Calculated properties

When trihydrido(trimethylamine)aluminium adsorbed on a full inhibitor layer of butanethiol (bound by BuSH → C4H9S* + ½ H2; 5.6 per nm²) on bare (100) face of TiN (1.78 nm² cell, gas at 10 Pa) is calculated with transition-state theory on r²SCAN+rVV10 (remark: not checked against measurements; the reference layer relaxed to a lower form; with estimated vibrations), the log10 of the equilibrium fractional coverage by the intact molecule at 250 °C, ignoring reactions is -10.4.
When the reaction Hf(NMe2)4 → HfC8H24N4(H)* (in which the surface's O-H bond parts, with what it took from the surface in brackets; Hf(NMe2)4 = tetrakis(dimethylamido)hafnium) at a full inhibitor layer of butanoic acid (bound by nPrCOOH + OH* → C4H7O2* + H2O; 5.0 per nm²) on amorphous HfO2 with 6.7 OH/nm² (1.19 nm² cell) is calculated with r²SCAN+rVV10 (remark: not checked against measurements; a higher saddle may lie on the way; a surface atom is drawn up, over an unknown barrier; an unconfirmed saddle; one patch of a glass that a learned potential made), the transition-state energy relative to the separated reactants is 2.48 eV and the energy barrier with respect to the adsorbed state is 3.18 eV.
When H2 adsorbed on amorphous TiO2 with 4.1 OH per nm², carrying the product of Ru(acac)2(CO)2 → Ru(acac)2(CO)* + CO (1.46 nm² cell, gas at 10 Pa) is calculated with transition-state theory on HSE06-D3(BJ)//r²SCAN+rVV10 (remark: not checked against measurements; one patch of a glass that a learned potential made), the log10 of the equilibrium fractional coverage by the intact molecule at 250 °C, ignoring reactions is -8.0.
When the reaction N-H* + HfCl4 → N-HfCl3* + HCl on β-Si3N4(0001) with Cl and NH coverages of 6.0 and 6.0 nm⁻² (1.50 nm² cell) is calculated with ωB97M-V//r²SCAN+rVV10 (remark: r2SCAN+rVV10 missed its lab check on barriers; a lower path may exist), the energy barrier with respect to the adsorbed state is 3.59 eV and the transition-state energy relative to the separated reactants is 3.21 eV.
We ran ωB97M-V//r²SCAN+rVV10 on the reaction O-H* + Si(NCO)4 → O-Si(NCO)3* + HNCO on amorphous SiO2 with a methylated surface, used as a model of SiOCH, having 2.8 Si-CH3 and 1.4 OH per square nanometer (1.45 nm² cell) (remark: not checked against measurements; one patch of a glass that a learned potential made; the slab may have a lower form) and found that its reaction energy with the products still adsorbed, referenced to the separated reactants is -1.23 eV, its reaction energy between isolated reactants and isolated products is -0.74 eV, its annealed-surface reaction energy, separated reactants to separated products is -0.88 eV and its by-product desorption energy is 0.49 eV.
We ran r²SCAN+rVV10 on tetrakis(dimethylamido)hafnium adsorbed on clean c-TaN(100), distorted (1.54 nm² cell) (remark: not checked against measurements; a structure isn't fully relaxed; includes a rearrangement of the surface; the ideal slab's distortion is peculiar to this cell) and found that its E_ads of the molecule (negative = bound) is -4.35 eV.
When the reaction [C4H11O3Si]H* + Hf(NMe2)4 → [C4H11O3Si]Hf(NMe2)3* + HNMe2 (Hf(NMe2)4 = tetrakis(dimethylamido)hafnium) at a full inhibitor layer of butyltrihydroxysilane (bound by Si(nBu)(OH)3 → SiC4H11O3* + ½ H2; 5.4 per nm²) on clean W(110) surface (1.48 nm² cell, gas at 10 Pa) is calculated with transition-state theory on optB88-vdW//r²SCAN+rVV10 (remark: not checked against measurements; from a constrained structure, not a true saddle; with estimated vibrations), the Arrhenius activation energy of the reaction from the adsorbed state at 250 °C is 3.67 eV, the log10 k_fwd (k_fwd in s⁻¹, adsorbed reactant) at 250 °C is -26.9 and the log10 of the reaction probability at 250 °C is -39.6.
We ran transition-state theory on rev-vdW-DF2//r²SCAN+rVV10 on tricarbonyl(trimethylenemethane)ruthenium adsorbed on a full inhibitor layer of butyl(dimethylamino)dimethylsilane (bound by SiMe2(nBu)(NMe2) → SiC8H20N* + ½ H2; 1.3 per nm²) on bare Cu(111) (1.48 nm² cell, gas at 10 Pa) (remark: not checked against measurements; with estimated vibrations) and found that its log10 of the equilibrium fractional coverage by the intact molecule at 250 °C, ignoring reactions is -8.9.
We ran optB88-vdW//r²SCAN+rVV10 on the reaction [C4H11O3Si]H* + HfCl4 → [C4H11O3Si]HfCl3* + HCl at a full inhibitor layer of butyltrihydroxysilane (bound by Si(nBu)(OH)3 → SiC4H11O3* + ½ H2; 5.1 per nm²) on clean Ru(0001) surface (1.57 nm² cell) (remark: not checked against measurements) and found that its transition-state energy relative to the separated reactants is 0.83 eV, its energy barrier with respect to the adsorbed state is 1.32 eV, its reaction energy with the products still adsorbed, referenced to the separated reactants is 0.78 eV and its reaction energy between isolated reactants and isolated products is 0.68 eV.
We ran r²SCAN+rVV10 on the reaction O-H* + Ru(EtCp)(dmpd) → O-Ru(EtCp)* + Hdmpd (Ru(EtCp)(dmpd) = (2,4-dimethylpentadienyl)(ethylcyclopentadienyl)ruthenium) on amorphous MoO3 with 4.1 OH/nm² (model of the native oxide on Mo) (1.46 nm² cell) (remark: this method missed its lab check on barriers; from a constrained structure, not a true saddle; one patch of a glass that a learned potential made) and found that its transition-state energy relative to the separated reactants is -0.54 eV.
We ran transition-state theory on optB88-vdW//r²SCAN+rVV10 on the reaction O-H* + Mo(NtBu)2(NMe2)2 → O-Mo(NtBu)2(NMe2)* + HNMe2 (Mo(NtBu)2(NMe2)2 = bis(tert-butylimido)bis(dimethylamido)molybdenum) at a full inhibitor layer of ethanol (bound by EtOH + OH* → C2H5O* + H2O; 5.4 per nm²), less one molecule per cell, on amorphous Al2O3 with 7.2 OH/nm² (1.11 nm² cell, gas at 10 Pa) (remark: not checked against measurements; crowded by its periodic images; from a constrained structure, not a true saddle; one patch of a glass that a learned potential made; the slab has a lower form; the top may be a constrained point on the way into the layer; with estimated vibrations) and found that its log10 k_fwd (k_fwd in s⁻¹, adsorbed reactant) at 250 °C is -11.1.
We ran optB88-vdW//r²SCAN+rVV10 on the reaction Mo(cht)(CO)2* + H2 → Mo(cht)(CO)(H2)* + CO on amorphous Ta2O5 with 4.7 OH/nm² after Mo(cht)(CO)3 → Mo(cht)(CO)2* + CO (1.27 nm² cell) (remark: not checked against measurements; one patch of a glass that a learned potential made; the ligand could probably leave far faster unaided; the slab has a lower form) and found that its energy barrier with respect to the adsorbed state is 1.78 eV and its transition-state energy relative to the separated reactants is 1.65 eV.